According to HSE06, the (001) surface of FeCoNi in Pnma (7.4 Å film) has a magnetic moment of 1.95 μ_B/atom.
According to r²SCAN, Ti3Al7 in P-1 has a cell length a of 3.894 angstrom, a unit-cell edge length b of 5.636 angstrom and a unit cell dimension c of 7.497 angstrom.
At the HSE06 level, Sc4BiS3 in Pmmm shows a computed band gap of 0.00 eV.
According to r²SCAN, Au substituting for Pt (6-fold site) in Ba3Pt7Ga2 in C2/m (1 in 21) has a cell length a of 9.964 angstrom, a unit-cell edge length b of 5.752 angstrom, a unit cell dimension c of 9.212 angstrom, an average distance from the dopant site to its 6 nearest neighbors of 2.892 angstrom and a lattice volume change on a per-atom basis of 0.587 %.